Computed values

Formula  Symmetry  Theory  Remark  Energy relative to the I4mm structure [meV/atom]
rock-salt SnP  -  PBE+D3  doubtful: it includes the strain energy of another functional's geometry  -4.97
TiZrPb$_2$O$_6$  P4mm  DFT-PBEsol  -  -7.55